Simulation summary

Formula	Space group	Case	Method	Remark	A_iso(²⁹Si) [MHz]	²⁹Si anisotropic hyperfine parameter b (with A∥ = a + 2b) [MHz]
diamond cubic silicon	Fd3̄m	B at a substitutional site paired with Cr at an interstitial site, charge 0, spin 5/2, about C3v symmetry, nucleus: Si with 4 Si at 2.34 to 2.36 Å, 4.81 Å from the atom with the most spin, mean of 3 alike	r2SCAN on HSE06 geometries	the isotropic part lacks core polarization	-5.03	-0.37
4H-silicon carbide	-	B replacing C paired with B replacing Si, 4H polytype, charge -1, spin 1/2, on the hexagonal site of Si and the quasi-cubic site of C, about Cs symmetry, nucleus: Si with 4 C at 1.89 to 1.92 Å, 3.05 Å from the atom with the most spin	DD-PBE0 on HSE06 geometries	the isotropic part lacks core polarization	-10.7	-2.47
β-Si3N4	P63/m	B on Si's site next to interstitial H, charge -1, spin 1/2, about C1 symmetry, nucleus: Si with 4 N at 1.73 to 1.76 Å, 2.57 Å from the atom with the most spin	HSE06	this charge is never the stable one; the isotropic part lacks core polarization	-3.07	-0.40